Computed values

At the PBEsol level, the (010) facet of orthorhombic Ca1 F4 Zn1 (space group Cmmm) (14.1 Å film) shows an electron affinity of 3.54 eV.
According to PBEsol, monoclinic Al1 Ga3 Sc2 Si4 Ta2 (space group C2) (remark: doubtful: it includes the strain energy of another functional's geometry) has an energy of formation of -0.34 eV/atom.
According to r2SCAN, the (10-11) surface of NiFe (space group R-3m) (6.4 Å film) (remark: doubtful: it includes the strain energy of another functional's geometry) has a surface energy of 2.31 J/m2.
According to PBE, the (0001) surface of NbCo3 (space group P63/mmc) (8.3 Å film) has a work function of 4.95 eV.